Calculated properties

According to HSE06, zinc at the silicon position (ZnSi) in sinoite (Si2N2O) (total magnetic moment 3 μB for q = +1 and 2 μB for q = 0, metastable configuration at q = 0) (remark: the spin is unsure; such energies were too low in their lab check) has a vertical luminescence energy for conduction-band electron capture, initial defect charge +1 of 5.24 eV and an E_opt (vertical), hole photoionization to the valence band from charge +1 of 1.36 eV.
According to HSE06-D3(BJ)//r2SCAN+rVV10, RuO4 adsorbed on a full inhibitor layer of HCOOH (bound by HCOOH + OH* → CHO2* + H2O; 4.1 per nm²) on non-crystalline SiO2 with 4.1 surface OH groups per square nanometer (1.45 nm² of surface per supercell) (remark: not checked against measurements; one patch of a glass that a learned potential made; the slab has a lower form) has a molecular adsorption energy (negative if bound) of -0.69 eV.
At the PBEsol level, the band of the wag of CH2 bonded to C and S (mixed with the rock of CH3 bonded to C; one mode per cell) at the reacting site after the step EtSH → SEt* + H* (EtSH dissociates at a bond to H) on clean Mo(110) surface (computational cell 1.1 nm² in area) (remark: such values missed their lab check in r2SCAN+rVV10; the product may have lower forms) shows a harmonic vibrational frequency of 1181 cm^-1.
According to r2SCAN+rVV10//rev-vdW-DF2, SiCH3 on Si-terminated Mo3Si(110) (remark: the same calculation in rev-vdW-DF2 missed its lab check) has a reaction energy to form it from the gases CH4, SiH4 and H2 of -0.53 eV.
According to harmonic transition-state theory on RPBE//rev-vdW-DF2, the reaction Ru(CO)* → Ru* + CO* on Ru/Si-terminated CsCl-type RuSi(110) has a log10 k_fwd (s⁻¹) at 200 °C of 5.0, a log10 k_fwd (s⁻¹) at 300 °C of 6.3, a log10 k_fwd (s⁻¹) at 400 °C of 7.1 and a lg(k_rev/s⁻¹) at 300 °C, site-normalised, unit coverages of 8.7.
According to PBE0-D3(BJ)//ωB97X-D3(BJ), the gas-phase dissociative electron attachment e⁻ + C2HF5 → CHF2CF2⁻ + F (parent molecule: pentafluoroethane) (remark: not checked against measurements) has a thermochemical onset at 0 K of 3.85 eV.
According to PBE0-D3(BJ) on r2SCAN+rVV10 geometries, the reaction Zn-O + H2O → Zn-OH + H-O of one molecule with one Zn-O bond in Zn2SiO4 glass (at one 2.09 Å bond picked for a low product, with the attacked Zn bonded to 4 O, and the leaving O to 1 Si and 2 Zn at angles of 97° and 137° to the bond) (remark: a learned potential made the glass) has a calculated gamma-point energy gap of the simulation cell before exposure to the molecule of 4.85 eV, a calculated band gap Eg of the simulation cell (Γ point, pre-reactive complex) of 4.88 eV and a calculated Γ-point electronic gap of the cell in the reaction's final state of 4.88 eV.
According to r2SCAN+rVV10, a short-circuited Mo(110)/wurtzite Al0.67Sc0.33N(0001)/Mo(110) capacitor (10 cation planes thick, ordered alloy with zigzag chains of the rarer cation, bcc Mo strained to fit the film, abrupt single-domain model, at the interface that the polarization points away from) (remark: not checked against measurements) has an areal number density of film N to electrode Mo contacts of 19.3 per nm², a closest N(film)···Mo(electrode) contact of 2.07 Å, an average N–Mo contact length (N in the film, Mo in the electrode) of 2.33 Å, an areal number density of film Al to electrode Mo contacts of 13.3 per nm², a closest Al(film)···Mo(electrode) contact of 2.66 Å and an average Al–Mo contact length (Al in the film, Mo in the electrode) of 2.92 Å.
At the LAK on r2SCAN geometries level, an In atom (bonded to 6 O; 3.87 Å from the defect) at interstitial H (charge -1; as H on metal; nearest metals Zn at 1.6 Å, In at 2.0 Å, Zn at 2.8 Å, Zn at 3.5 Å and Zn at 3.6 Å) in amorphous In-Ga-Zn oxide (In:Ga:Zn = 2:1:2) (remark: such values missed their lab check, which had only other elements; a learned potential made the glass; usually not the lowest form at this charge) shows a ¹¹⁵In NMR quadrupolar coupling parameter C_Q of -123 MHz.
At the r2SCAN level, a Ga atom (with a share of the trapped electrons; neighbours O at 1.85, 1.91 and 1.95 Å; nearest metal In at 2.75 Å; 1.55 Å from the defect) at an O vacancy (charge 0; the missing O was bonded to 2 In, 1 Ga and 1 Zn; nearest metals Ga at 1.6 Å, In at 1.7 Å, Zn at 2.1 Å, In at 2.5 Å and In at 3.5 Å) in amorphous mixed oxide of indium, gallium and zinc in the atomic proportions 2:3:1 (remark: such values missed their lab check; a learned potential made the glass) shows a C_Q (e²qQ/h) of ⁷¹Ga of -14.1 MHz and an EFG asymmetry parameter η of 0.29.
According to ωB97M-V//ωB97X-D3(BJ), the gas-phase bond fission of SiFClBrI yielding SiClBrI + F (remark: not checked against measurements) has a 0 K bond dissociation energy of 6.41 eV.
At the transition-state theory on HSE06-D3(BJ)//r2SCAN+rVV10 level, the reaction H* + H* → H2(g) (recombinative desorption) at neighbouring atoms of two dimers in one row (Si-H and Si-H) on otherwise clean Si(001)-(2×1) with one Ge substituent in the nearest equivalent top site unbonded to the site (slab model with a 2.36 nm² lateral cell) (remark: r2SCAN+rVV10 missed its lab check on barriers; a bare dimer is flat rather than buckled in some state) shows a log10 of the rate constant in s⁻¹ at 400 °C of -2.3, a log10 of the rate constant in s⁻¹ at 600 °C of 1.5, a log10 of the rate constant in s⁻¹ at 800 °C of 3.8 and a log10 of the rate constant in s⁻¹ at 1000 °C of 5.5.
At the CCSD(T)//ωB97X-D3(BJ) level, dissociative electron attachment to gas-phase BClBr yielding BBr⁻ + Cl (remark: not checked against measurements) shows a thermochemical onset at 0 K of 3.23 eV.
At the ωB97M-V//r2SCAN+rVV10 level, the reaction NH2* + Hacac → acac* + NH3 (Hacac = acetylacetone (enol)) on amorphous Si3N4 with 4.3 NH2 and 4.3 NH per nm² (1.16 nm² cell) (remark: r2SCAN+rVV10 missed its lab check on barriers; a higher saddle may lie on the way; its edge-sharing tetrahedra may be unusually reactive; one patch of a glass that a learned potential made; the slab has a lower form) shows a barrier height measured from the adsorbed state of 0.86 eV and a transition-state energy relative to the separated reactants of 0.10 eV.
According to RPBE//rev-vdW-DF2, the BH2OC(CF3)(CHC(CF3)(O)) surface species on Ir(111) (remark: the same calculation in rev-vdW-DF2 missed its lab check; a bond is so stretched that an adsorbate may be little more than its pieces; some starts fell apart, so it may be short-lived) has a ΔE_ads (negative for stable adsorption) of 0.31 eV and an E_f vs. BH3(g), H2O(g), CH4(g), HF(g) and H2(g) of 10.35 eV.
According to PBEsol with spin-orbit coupling, single-layer SnTe with the SnS-type structure (biaxial strain ε = +1%, relaxation started from a polar configuration) (remark: not checked against measurements; it has no polar well) has a calculated Eg of 0.5 eV.